Crystal; Case; Method; Remark; ΔE_ads, reactive, from the gas phase (exothermic < 0) [eV]
SiH₃(NiPr₂)/wz-ZnO(101̄0) (clean); coverage 0.75 per nm², reacted: split into SiC6H16N (on O and Zn) and H (on Zn), 1 Si-H bond opened; RPBE-D3//r2SCAN+rVV10; "not checked against measurements; other products may be lower"; -2.57
InMe3 adsorbed on fluorinated rutile GeO2(110), with 5.6 terminal F and 5.6 bridging F per nm²; coverage 0.93 per nm², reacted: split into InC2H6 (on F) and CH3F (with F from the surface, unbound), 1 In-C bond opened; RPBE-D3//r2SCAN+rVV10; "not checked against measurements; depends on the slab's thickness; other products may be lower"; -2.06
atomic N adsorbed on hydroxylated α-Al2O3(0001), with 5.1 terminal OH and 5.1 bridging OH per nm²; coverage 0.73 per nm², reacted: NH (with H from the surface, on Al and O); RPBE-D3//r2SCAN+rVV10; "not checked against measurements; other products may be lower"; -1.80
hexafluoroacetylacetone (enol) adsorbed on Si(100)-(2×1), with one NH2 and one H on each dimer, and every NH2 on the same side of the row; coverage 0.85 per nm², reacted: 1 of its O on 1 Si, 1 of its C on 1 Si, inserted into a surface bond, and in the surface 1 Si-Si bond opened; rev-vdW-DF2//r2SCAN+rVV10; "not checked against measurements; other products may be lower"; -1.40
CF₂/Re(0001), clean surface; coverage 0.95 per nm², reacted: split into CF (on Re) and F (on Re), 1 C-F bond opened; rev-vdW-DF2; "the same calculation in r2SCAN+rVV10 missed its lab check; other products may be lower"; -3.86
SiH₃(NiPr₂) on the clean rutile SnO₂(110) surface; coverage 0.78 per nm², reacted: split into SiC6H16N (on O) and H (on O), 1 Si-H bond opened; rev-vdW-DF2//r2SCAN+rVV10; "not checked against measurements; electrons probably enter the slab's conduction band, so it's sensitive to the cell and method; depends on the slab's thickness; other products may be lower"; -4.02
EtSH adsorbed on hydroxylated tetragonal SrTiO3(001), SrO-ended, with 3.3 OH that bridge two Sr and 3.3 lattice OH per nm²; coverage 0.83 per nm², reacted: split into C2H5S (on Sr) and H (on O), 1 S-H bond opened; r2SCAN+rVV10; "not checked against measurements; the real surface's reconstruction is left out; the surface is metastable, as it has a lower form; other products may be lower"; -1.28
HBr on clean GaP(110); coverage 0.80 per nm², reacted: split into Br (on Ga) and H (on P), 1 Br-H bond opened; rev-vdW-DF2//r2SCAN+rVV10; "the same calculation in r2SCAN+rVV10 missed its lab check; other products may be lower"; -1.55
BCl₃ on unterminated Ge(111)-(2×2) adatom/rest-atom surface; coverage 0.60 per nm², reacted: split into BCl2 (on Ge) and Cl (on Ge), 1 B-Cl bond opened; ωB97M-V//r2SCAN+rVV10; "the same calculation in r2SCAN+rVV10 missed its lab check; other products may be lower"; -1.56
GeCl4 adsorbed on bare monoclinic ZrO2(-111); coverage 0.75 per nm², reacted: split into GeCl3 (on O and Zr) and Cl (on Zr), 1 Ge-Cl bond opened; RPBE-D3//r2SCAN+rVV10; "not checked against measurements; other products may be lower"; -1.73
hexafluoroacetylacetone (enol) adsorbed on hydroxylated monoclinic HfO2(001), with 7.6 bridging OH per nm²; coverage 0.95 per nm², reacted: split into C5HO2F6 (on Hf) and H (on O), 1 O-H bond opened; ωB97M-V//r2SCAN+rVV10; "not checked against measurements; other products may be lower"; -1.67
SiHMe3 adsorbed on bare β-Si3N4(0001); coverage 0.67 per nm², reacted: split into SiC2H7 (on N and Si) and CH3 (on Si), 1 Si-C bond opened; r2SCAN+rVV10; "not checked against measurements; the surface is metastable, as it has a lower form; other products may be lower"; -4.33